DFT results

## triclinic C8H10N4O2 (P-1)
r²SCAN+rVV10 shifted to the HSE06 gap results
refractive index at 589 nm (at 24° from b): 1.53
refractive index at 589 nm (at 27° from a): 1.92
refractive index at 589 nm (at 45° from c): 3.32

## triclinic La4Ni3FeO12 (lanthanum nickel iron oxide) (P-1)
r²SCAN+U results
magnetic moment: 0.40 μB per atom

## LiNi2Si (Fm-3m)
r²SCAN results
interband ε2 (3 eV): 6.7
interband ε2 (5 eV): 7.1

## monoclinic BiF3IK (C2/m)
r²SCAN results
r2SCAN gap without the coupling: 3.44 eV

## monoclinic Li6Mn5O10 (lithium manganese oxide) (Cm)
r²SCAN+U results
distance to the next valence band of its spin: 0.50 eV

## cubic Zr-Ti-Co compound ZrTiCo4 (F-43m)
r²SCAN results
absorption of a small sphere in water (400 to 700 nm): 11 μm²/μm³
absorption of a small sphere in water (700 to 1350 nm): 3.6 μm²/μm³

## orthorhombic Ag-Au-Zn compound AgAu2Zn (Imm2)
r²SCAN results
mean Bader charge (Ag): 0.14 e
mean Bader charge (Au): -0.37 e
mean Bader charge (Zn): 0.61 e

## cubic Mn-Cu-Au-Zn compound MnCuAuZn (F-43m)
r²SCAN results
wavelength (dip in reflectance): 430 nm
reflectance (dip in reflectance): 30 %